Computed values

Compound & Symmetry & Case & Functional & Atomic volume [Å³/atom] \\
\hline
Cd$_{2}$STe & R3m & R3m ordering, 25% unlike pairs & SevenNet-l3i5 (machine-learned potential) & 31.0 \\
Y$_{5}$CoHg$_{4}$ & P4/mmm & under 1 GPa & r2SCAN & 24.0 \\